Simulation summary

transition-state theory on rev-vdW-DF2//r2SCAN+rVV10 predicts that H2 adsorbed on a full inhibitor layer of ethanol (bound by EtOH + OH* → C2H5O* + H2O; 3.4 per nm²) on amorphous SiO2 film surface with an areal OH density of 4.1/nm² (1.45 nm² cell, gas at 10 Pa) (remark: r2SCAN+rVV10 missed its lab check on layers' densities and losses; one patch of a glass that a learned potential made; the slab has a lower form) has a log10 of the equilibrium fractional coverage by the intact molecule, ignoring reactions (250 °C) of -6.8.
HSE06 on r2SCAN geometries predicts that an O atom (bonded to 1 In, 1 Ga and 1 Zn; 3.16 Å from the defect) at an O vacancy (charge +2; the missing O was bonded to 2 Ga and 2 Zn; nearest metals Ga at 2.1 Å, Zn at 2.2 Å, Zn at 2.3 Å, Ga at 2.3 Å and In at 3.4 Å) in a-InGaZnO4 (cooling rate 3 K/ps) (remark: such values missed their lab check; a learned potential made the glass) has a quadrupole coupling C_Q of ¹⁷O of 5.08 MHz.
transition-state theory on r2SCAN+rVV10 predicts that the reaction Ru(EtCp)(dmpd) → C14H19Ru* + H* (by C-H scission; Ru(EtCp)(dmpd) = (2,4-dimethylpentadienyl)(ethylcyclopentadienyl)ruthenium) at a full inhibitor layer of (dimethylamino)trimethylsilane (bound by SiMe3(NMe2) → SiC5H14N* + ½ H2; 1.9 per nm²) on bare Ru(0001) (1.57 nm² cell, gas at 10 Pa) (remark: not checked against measurements; the inhibitors move aside, over an unknown barrier; with estimated vibrations) has a Arrhenius activation energy of the reaction from the adsorbed state (250 °C) of 0.85 eV, a log10 of the prefactor of the reaction from the adsorbed state in s⁻¹ (250 °C) of 14.0, a log10 of the rate constant of the reaction from the adsorbed state in s⁻¹ (250 °C) of 5.8, a log10 of the reverse rate constant in s⁻¹ (250 °C) of -0.1 and a log10 of the reaction probability per collision (250 °C) of -7.5.